Computed values

formula; space group; method; remark; formation enthalpy [eV per atom]
PrNiGe2; Cmcm; optPBE-vdW; doubtful: it includes the strain energy of another functional's geometry; -0.7